Computed values

We ran rVV10 on In3GaSe3S3 (P1) (remark: doubtful: it includes the strain energy of another functional's geometry) and found that its energy relative to the composition-weighted average of In3GaS6 and In3GaSe6 in their R3 forms is 4.147 meV/atom.